Calculated properties

Task: estimate the LDA result for monoclinic (P21/c) Hf0.5Zr0.5O2 with Ti on 25% of the cation sites (stress-free, one quasi-random Hf12Zr12Ti8O64 cell) (remark: not checked against measurements).
Answer: mean electronic dielectric constant 5.69

Task: estimate the PBEsol result for polar orthorhombic (Pca21) ZrO2 with Cd on 9.38% of the cation sites and compensating vacancies on 4.69% of the O sites (stress-free, one quasi-random Zr29Cd3O61 cell) (remark: not checked against measurements; the polar phase is strongly distorted).
Answer: mean electronic dielectric constant 5.40

Task: estimate the PBEsol result for monoclinic (P21/c) ZrO2 with La on 6.25% of the cation sites, Ga on 6.25% of the cation sites and compensating vacancies on 3.12% of the O sites (stress-free, one quasi-random Zr28La2Ga2O62 cell) (remark: not checked against measurements).
Answer: mean electronic dielectric constant 5.18

Task: estimate the HSE06 result for cerium-doped HfO2 in the polar Pca2_1 phase, Ce on 9.38% of cation sites (stress-free, one quasi-random Hf29Ce3O64 cell) (remark: not checked against measurements).
Answer: mean electronic dielectric constant 4.53

Q: What does HSE06 give for germanium-doped Hf0.5Zr0.5O2 in the polar Pca2_1 phase, Ge on 9.38% of cation sites (stress-free, one quasi-random Zr15Hf14Ge3O64 cell) (remark: not checked against measurements; the polar phase is strongly distorted)?
A: The mean electronic dielectric constant is 4.48.

Q: What does r2SCAN give for Hf0.5Zr0.5O2:Al,P (9.38 and 9.38 cat%, respectively) in the monoclinic P21/c phase (stress-free, one quasi-random Hf13Zr13Al3P3O64 cell) (remark: not checked against measurements)?
A: The mean electronic dielectric constant is 4.37.

Task: estimate the PBEsol result for tetragonal (P42/nmc) ZrO2 with Ga on 6.25% of the cation sites and compensating vacancies on 1.56% of the O sites (clamped to the polar phase's (111) plane at +2% biaxial strain, in its own lowest orientation, one quasi-random Zr30Ga2O63 cell) (remark: not checked against measurements; the tetragonal cell is distorted, and is tetragonal only on average).
Answer: mean electronic dielectric constant 5.42

Q: What does HSE06 give for polar orthorhombic (Pca21) HfO2 with Al on 12.5% of the cation sites, Ti on 6.25% of the cation sites and compensating vacancies on 3.12% of the O sites (stress-free, one quasi-random Hf26Al4Ti2O62 cell) (remark: not checked against measurements; the polar phase is strongly distorted)?
A: The mean electronic dielectric constant is 4.28.

Task: estimate the r²SCAN+rVV10 result for tetragonal (P42/nmc) Hf0.5Zr0.5O2 with Sc on 6.25% of the cation sites and compensating vacancies on 1.56% of the O sites (clamped to the polar phase's (111) plane at -1% biaxial strain, in its own lowest orientation, one quasi-random Hf15Zr15Sc2O63 cell) (remark: not checked against measurements).
Answer: mean electronic dielectric constant 4.89

Task: estimate the r2SCAN result for tetragonal (P42/nmc) ZrO2:Pb with Pb at a cation-site fraction of 9.38% and compensating V_O at an O-site fraction of 4.69% (stress-free, one quasi-random Zr29Pb3O61 cell) (remark: not checked against measurements; the tetragonal cell is distorted, and is tetragonal only on average).
Answer: mean electronic dielectric constant 5.19

Task: estimate the r²SCAN+rVV10 result for polar orthorhombic (Pca21) HfO2 with 75% Zr on the cation sites, the dopants filling adjacent cation planes in turn, normal to the a axis (stress-free, Zr24Hf8O64 cell) (remark: not checked against measurements).
Answer: mean electronic dielectric constant 4.98

Q: What does LDA give for polar orthorhombic (Pca21) Hf0.5Zr0.5O2 with Y on 6.25% of the cation sites and Ta on 6.25% of the cation sites (stress-free, one quasi-random Hf14Zr14Y2Ta2O64 cell) (remark: not checked against measurements)?
A: The mean electronic dielectric constant is 5.34.

Task: estimate the r²SCAN+rVV10 result for Hf0.5Zr0.5O2, tetragonal, S.G. P42/nmc (clamped to the polar phase's (011) plane at 0% biaxial strain, in its own lowest orientation, one quasi-random Hf16Zr16O64 cell) (remark: not checked against measurements).
Answer: mean electronic dielectric constant 4.91

Q: What does PBEsol give for Al–Ti co-doped polar o-phase HfO2 (Pca2_1) with Al on 6.25% and Ti on 3.12% of cation sites, compensated by vacancies on 1.56% of O sites (stress-free, one quasi-random Hf29Al2TiO63 cell) (remark: not checked against measurements)?
A: The mean electronic dielectric constant is 5.09.

Task: estimate the r²SCAN+rVV10 result for tetragonal (P42/nmc) ZrO2 with Si on 6.25% of the cation sites (clamped to the polar phase's (001) plane at -1% biaxial strain, in its own lowest orientation, one quasi-random Zr30Si2O64 cell) (remark: not checked against measurements; the tetragonal cell is distorted, and is tetragonal only on average).
Answer: mean electronic dielectric constant 4.95

Q: What does HSE06 give for terbium-doped Hf0.5Zr0.5O2 in the polar Pca2_1 phase, Tb on 12.5% of cation sites with compensating V_O on 3.12% of O sites (stress-free, one quasi-random Hf14Zr14Tb4O62 cell) (remark: not checked against measurements)?
A: The mean electronic dielectric constant is 4.42.

Q: What does r²SCAN+rVV10 give for Ta,N-codoped monoclinic ZrO2 (P21/c) with Ta on 12.5% of cation sites and N on 6.25% of anion sites (stress-free, one quasi-random Zr28Ta4O60N4 cell) (remark: not checked against measurements)?
A: The mean electronic dielectric constant is 5.21.

Q: What does HSE06 give for samarium-doped ZrO2 in the polar Pca2_1 phase, Sm on 6.25% of cation sites with compensating V_O on 1.56% of O sites (stress-free, one quasi-random Zr30Sm2O63 cell) (remark: not checked against measurements)?
A: The mean electronic dielectric constant is 4.62.

Task: estimate the r²SCAN+rVV10 result for tetragonal (P42/nmc) ZrO2:Dy with Dy at a cation-site fraction of 12.5% and compensating V_O at an O-site fraction of 3.12% (stress-free, one quasi-random Zr28Dy4O62 cell) (remark: not checked against measurements).
Answer: mean electronic dielectric constant 4.97

Q: What does HSE06 give for aluminum and cerium co-doped monoclinic ZrO2 (P21/c) on 6.25% and 3.12% of cation sites respectively, with 1.56% of O sites vacant for charge compensation (stress-free, one quasi-random Zr29Al2CeO63 cell) (remark: not checked against measurements)?
A: The mean electronic dielectric constant is 4.47.

Q: What does HSE06 give for monoclinic (P21/c) Hf0.5Zr0.5O2 with Sc on 12.5% of the cation sites and Nb on 12.5% of the cation sites (stress-free, one quasi-random Hf12Zr12Sc4Nb4O64 cell) (remark: not checked against measurements)?
A: The mean electronic dielectric constant is 4.53.

Q: What does r²SCAN+rVV10 give for Y,Ce-codoped t-HfO2 (P42/nmc) with 12.5% Y and 6.25% Ce on the cation sublattice and 3.12% of O sites vacant for charge compensation (stress-free, one quasi-random Hf26Y4Ce2O62 cell) (remark: not checked against measurements; the tetragonal cell is distorted, and is tetragonal only on average)?
A: The mean electronic dielectric constant is 4.79.

Task: estimate the HSE06 result for ZrO2, tetragonal, S.G. P42/nmc, 3.12% of cation sites occupied by Ti (stress-free, one quasi-random Zr31TiO64 cell) (remark: not checked against measurements).
Answer: mean electronic dielectric constant 4.76

Task: estimate the LDA result for tetragonal (P42/nmc) HfO2 with La on 12.5% of the cation sites and compensating vacancies on 3.12% of the O sites, with the dopants clustered on neighbouring sites (stress-free, Hf28La4O62 cell) (remark: not checked against measurements; the tetragonal cell is distorted, and is tetragonal only on average).
Answer: mean electronic dielectric constant 5.08

Task: estimate the LDA result for tetragonal (P42/nmc) HfO2 co-doped with 6.25 at.% La and 6.25 at.% Ta (cation basis) (stress-free, one quasi-random Hf28La2Ta2O64 cell) (remark: not checked against measurements; the tetragonal cell is distorted, and is tetragonal only on average).
Answer: mean electronic dielectric constant 5.23

Task: estimate the HSE06 result for polar orthorhombic (Pca21) Hf0.5Zr0.5O2 with Nb on 12.5% of the cation sites and N on 6.25% of the anion sites (stress-free, one quasi-random Hf14Zr14Nb4O60N4 cell) (remark: not checked against measurements).
Answer: mean electronic dielectric constant 4.93

Task: estimate the HSE06 result for Hf0.5Zr0.5O2:Ga,Ta (12.5 and 12.5 cat%, respectively) in the monoclinic P21/c phase (stress-free, one quasi-random Hf12Zr12Ga4Ta4O64 cell) (remark: not checked against measurements).
Answer: mean electronic dielectric constant 4.44

Task: estimate the PBEsol result for HfO2:Sr (6.25 cat%) in the monoclinic P21/c phase with compensating V_O on 3.12% of sites (stress-free, one quasi-random Hf30Sr2O62 cell) (remark: not checked against measurements).
Answer: mean electronic dielectric constant 4.82

Q: What does PBEsol give for La,Si-codoped t-Hf0.5Zr0.5O2 (P42/nmc) with 6.25% La and 3.12% Si on the cation sublattice and 1.56% of O sites vacant for charge compensation (stress-free, one quasi-random Zr15Hf14La2SiO63 cell) (remark: not checked against measurements; the tetragonal cell is distorted, and is tetragonal only on average)?
A: The mean electronic dielectric constant is 5.27.

Task: estimate the LDA result for ZrO2:Ca,Ta (3.12 and 6.25 cat%, respectively) in the monoclinic P21/c phase (stress-free, one quasi-random Zr29Ta2CaO64 cell) (remark: not checked against measurements).
Answer: mean electronic dielectric constant 5.32

Task: estimate the LDA result for Hf0.5Zr0.5O2:Ho (6.25 cat%) in the monoclinic P21/c phase with compensating V_O on 1.56% of sites (stress-free, one quasi-random Hf15Zr15Ho2O63 cell) (remark: not checked against measurements).
Answer: mean electronic dielectric constant 5.05

Task: estimate the r²SCAN+rVV10 result for tetragonal (P42/nmc) Hf0.5Zr0.5O2 with Gd on 12.5% of the cation sites and compensating vacancies on 3.12% of the O sites (clamped to the polar phase's (111) plane at 0% biaxial strain, in its own lowest orientation, one quasi-random Hf14Zr14Gd4O62 cell) (remark: not checked against measurements; the tetragonal cell is distorted, and is tetragonal only on average; nearer to cubic than to tetragonal).
Answer: mean electronic dielectric constant 4.82